Calculated properties

Task: estimate the DFT (r2SCAN) result for AmMo2Si2C in P4/mmm.
Answer: Mo–C nearest-neighbor distance 2.10 Å, Si–Si nearest-neighbor distance 2.38 Å and Am–C nearest-neighbor distance 2.70 Å

Task: estimate the DFT (r2SCAN) result for BiGdSr<sub>4</sub>O<sub>8</sub> in #10.
Answer: Bi–O nearest-neighbor distance 2.04 Å, Gd–O nearest-neighbor distance 2.29 Å and Sr–O nearest-neighbor distance 2.43 Å

Task: estimate the DFT (r2SCAN) result for ordered ZnSn<sub>0.5</sub>Si<sub>0.5</sub>P<sub>2</sub> in #82.
Answer: Si–P nearest-neighbor distance 2.26 Å, Zn–P nearest-neighbor distance 2.36 Å and Sn–P nearest-neighbor distance 2.51 Å

Task: estimate the DFT (r2SCAN) result for ZnPd<sub>3</sub>Y<sub>4</sub> in #25.
Answer: Pd–Zn nearest-neighbor distance 2.78 Å and Y–Pd nearest-neighbor distance 2.88 Å

Task: estimate the DFT (r2SCAN) result for CdHfP<sub>2</sub>O<sub>8</sub> in #12.
Answer: P–O nearest-neighbor distance 1.50 Å, Hf–O nearest-neighbor distance 2.02 Å and Cd–O nearest-neighbor distance 2.15 Å

Q: What does r²SCAN+U give for PuMgAcO<sub>6</sub> in #149?
A: The Pu–O nearest-neighbor distance is 2.00 Å, the Mg–O nearest-neighbor distance is 2.09 Å and the Ac–O nearest-neighbor distance is 2.53 Å.

Q: What does DFT (r2SCAN) give for Sn<sub>2</sub>Pd<sub>8</sub>Mg in #71?
A: The Pd–Sn nearest-neighbor distance is 2.68 Å and the Mg–Pd nearest-neighbor distance is 2.74 Å.

Q: What does r²SCAN+rVV10 give for AgRbTeCl<sub>6</sub> in #149?
A: The Te–Cl nearest-neighbor distance is 2.56 Å, the Ag–Cl nearest-neighbor distance is 2.74 Å and the Rb–Cl nearest-neighbor distance is 3.23 Å.